First-principles data

[DFT (PBE)] AlGaInN3 (Cm, No. 8), Pb-on-In substitution (site 2 of 2), 1/4 substitution: lattice parameter along the a axis = 17.21 Å, lattice parameter b = 3.303 Å, lattice parameter c = 5.805 Å, average nearest-neighbor distance at the 4-coordinate dopant site = 2.235 Å, relative variation of the volume per atom = 2.041 %
[r2SCAN meta-GGA] ZnMg5O6 (P31m, No. 157): lattice parameter along the a axis = 5.665 Å, lattice parameter c = 5.082 Å
[DFT (PBE)] Nowotny–Juza ZnLiAs: lattice parameter along the a axis = 5.972 Å, crystal density = 4.591 g cm⁻³, avg. NN distance rNN = 2.586 Å, mean bond length at the As site for 8-fold coordination = 2.586 Å [experimental value: a = 5.924 Å (fluorite), density = 4.58 g/cm³ (zincblende)]
[DFT (PBE)] GaCuS2 (Cm, No. 8), P-on-S substitution (next to 3 Cu and 1 Ga), 1-in-16 doping, with -1% equibiaxial strain parallel to (10-10): lattice parameter along the a axis = 6.642 Å, lattice parameter b = 3.762 Å, lattice parameter c = 6.166 Å, average nearest-neighbor distance at the 4-coordinate dopant site = 2.231 Å, relative variation of the volume per atom = -0.052 %